{"compound": "ScCuAl4", "space_group": "P4/mmm", "method": "r²SCAN", "ρel-ph (T = 300 K, lowest-resistivity direction) [uOhm cm]": 9.30, "resistivity anisotropy ρ_max/ρ_min": 3.00, "phonon contribution to the resistivity at 77 K (Ziman formula, r2SCAN meta-GGA) [uOhm cm]": 1.34, "temperature coefficient of the phonon-limited resistivity at 300 K in r2SCAN [% per K]": 0.391, "r2SCAN Drude scattering time τ at 300 K [fs]": 18.7, "r2SCAN plasma frequency [eV]": 4.68}
{"compound": "Ir2Tb2Ge", "space_group": "C2/c", "method": "r²SCAN", "ρel-ph (T = 300 K, lowest-resistivity direction) [uOhm cm]": 75.95}
{"compound": "Ni9In7Ga2", "space_group": "P-62m", "method": "r²SCAN", "ρel-ph (T = 300 K, lowest-resistivity direction) [uOhm cm]": 3.64}
{"compound": "Co4Fe2MnNb", "space_group": "I4/mmm", "method": "GGA-PBEsol", "ρel-ph (T = 300 K, lowest-resistivity direction) [uOhm cm]": 19.88, "average transport spin polarization P (phonon scattering only) [%]": 52, "magnitude of the mean spin polarization P of the phonon-limited conductivity [%]": 52, "largest phonon-limited transport spin polarisation along any direction [%]": 52}
{"compound": "Mo2MgN3", "space_group": "P6_3/mmc", "system": "spin-orbit: if heavy", "method": "r²SCAN", "ρel-ph (T = 300 K, lowest-resistivity direction) [uOhm cm]": 19.20, "resistivity anisotropy ρ_max/ρ_min": 39.37, "electrical resistivity due to phonon scattering at 77 K in the Ziman approximation, using r2SCAN with any correction for spin-orbit interaction [uOhm cm]": 1.50, "relative increase in electron-phonon resistivity with temperature at 300 K in r²SCAN (spin-orbit correction included, if any) [% per K]": 0.476, "electron transport relaxation time τtr at 300 K (Drude model, r2SCAN, incl. any SOC correction) [fs]": 12.9, "ħω_p (r2SCAN, incl. any SOC correction) [eV]": 3.66}
{"compound": "Zr7Mg2N9", "space_group": "P-3m1", "method": "r²SCAN", "ρel-ph (T = 300 K, lowest-resistivity direction) [uOhm cm]": 31.18, "resistivity anisotropy ρ_max/ρ_min": 58.45, "phonon contribution to the resistivity at 77 K (Ziman formula, r2SCAN meta-GGA) [uOhm cm]": 4.70, "temperature coefficient of the phonon-limited resistivity at 300 K in r2SCAN [% per K]": 0.419, "r2SCAN Drude scattering time τ at 300 K [fs]": 4.7, "r2SCAN plasma frequency [eV]": 4.72}
{"compound": "Ni2GeSi", "space_group": "P2_1/m", "method": "r²SCAN", "ρel-ph (T = 300 K, lowest-resistivity direction) [uOhm cm]": 9.77}
{"compound": "C15 Fe2Y", "space_group": "Fd-3m", "method": "GGA-PBEsol", "ρel-ph (T = 300 K, lowest-resistivity direction) [uOhm cm]": 26.31, "average transport spin polarization P (phonon scattering only) [%]": 0.00, "magnitude of the mean spin polarization P of the phonon-limited conductivity [%]": 0.00, "largest phonon-limited transport spin polarisation along any direction [%]": 0.00}